DFT results

formula, case, functional, shortest bond from adsorbate Al to surface Pt [Å]
"AlCl3/Pt(111), clean surface", "non-dissociative adsorption, θ = 0.94 nm⁻²", rev-vdW-DF2, 2.41